Calculated properties

Al4Se3SCl4 (space group P1) was studied in revTPSS (remark: doubtful), where its electron effective mass equals 0.46 electron masses.